DFT results

- a shorted capacitor of polar (Pca21) Hf0.5Zr0.5O2 (001) between Si-ended CoSi2(001) electrodes, 8 cation planes thick, ordered alloy, fluorite-type CoSi2 strained to fit the film, abrupt single-domain model, polarization counted from cubic fluorite, with 1/2 O removed and 1/2 F added for each outermost cation at its top interface, at the top electrode: RPBE on r²SCAN+rVV10 geometries (remark: the same calculation in r2SCAN+rVV10 missed its lab check; the electrode is strained by up to 5.1%; includes any change in the interface's bonding) change in electron Schottky barrier height on polarization reversal (P away from minus toward the electrode) -0.64 eV
- short-circuited Co/wz-Al0.75Y0.25N/Co heterostructure with all layers (0001)-oriented, thickness: 8 cation planes, alloy ordering: zigzag chains of the minority cation, electrodes: hcp Co strained to the film, model: abrupt, single-domain: RPBE on r²SCAN+rVV10 geometries (remark: the same calculation in r2SCAN+rVV10 missed its lab check; includes any change in the interface's bonding) change in electron Schottky barrier height on polarization reversal (P away from minus toward the electrode) -0.25 eV
- polar Pca2_1 Hf0.5Zr0.5O2(001) slab between two TaC(110) electrodes held at the same potential, abrupt monodomain MFM stack, ordered alloy of 8 cation layers, rs-TaC strained to the ferroelectric's lattice, P with respect to cubic fluorite: PBEsol with a finer k-mesh on r²SCAN+rVV10 geometries (remark: the same calculation in r2SCAN+rVV10 missed its lab check; includes any change in the interface's bonding) change in electron Schottky barrier height on polarization reversal (P away from minus toward the electrode) 1.19 eV
- shorted PbZr0.5Ti0.5O3-based FeCAP (P4mm phase, (001) orientation) with Ag(001) electrodes, 16 cation planes thick, ending in (Zr,Ti)O2 below and PbO above, ordered alloy, fcc Ag strained to fit the film, single domain, at the top electrode: PBEsol with a finer k-mesh on r²SCAN+rVV10 geometries (remark: the same calculation in r2SCAN+rVV10 missed its lab check; sensitive to the k-mesh; an interface reacted; a band edge may be pinned at the Fermi level; includes any change in the interface's bonding) change in electron Schottky barrier height on polarization reversal (P away from minus toward the electrode) 0.31 eV
- Pca2_1 Hf0.5Zr0.5O2(111) ferroelectric capacitor with Pt(111) electrodes under short-circuit boundary conditions, 6 cation planes thick, ordered alloy, fcc Pt strained to fit the film, abrupt single-domain model, polarization counted from cubic fluorite, with 1/2 N added for each outermost cation at its top interface, at the top electrode: RPBE on r²SCAN+rVV10 geometries (remark: the same calculation in r2SCAN+rVV10 missed its lab check; an electrode reconstructed; includes any change in the interface's bonding) change in electron Schottky barrier height on polarization reversal (P away from minus toward the electrode) 0.70 eV
- a shorted capacitor of wurtzite Al0.86B0.14N (0001) between MoSi2(110) electrodes, 8 cation planes thick, ordered alloy with zigzag chains of the rarer cation, tetragonal MoSi2 strained to fit the film, abrupt single-domain model: LDA on r²SCAN+rVV10 geometries (remark: the same calculation in r2SCAN+rVV10 missed its lab check; an electrode reconstructed; includes any change in the interface's bonding) change in electron Schottky barrier height on polarization reversal (P away from minus toward the electrode) 0.35 eV
- a shorted capacitor of polar (Pca21) Hf0.5Zr0.5O2 (001) between W(110) electrodes, 8 cation planes thick, ordered alloy, bcc W strained to fit the film, abrupt single-domain model, polarization counted from cubic fluorite, with Pt in place of the metal of the electrode's first plane at its top interface, at the bottom electrode: TASK on r²SCAN+rVV10 geometries (remark: the same calculation in r2SCAN+rVV10 missed its lab check; an electrode reconstructed; includes any change in the interface's bonding) change in electron Schottky barrier height on polarization reversal (P away from minus toward the electrode) -0.32 eV
- wurtzite-type ZnO(0001) capacitor with N-terminated VN(111) electrodes at zero bias, 8 cation layers thick, rock-salt VN strained to match the film, abrupt interfaces, single domain: LDA on r²SCAN+rVV10 geometries (remark: the same calculation in r2SCAN+rVV10 missed its lab check; an electrode reconstructed; a band edge is near the Fermi level in r2SCAN+rVV10, so carriers may spill into the film; includes any change in the interface's bonding) change in electron Schottky barrier height on polarization reversal (P away from minus toward the electrode) 0.70 eV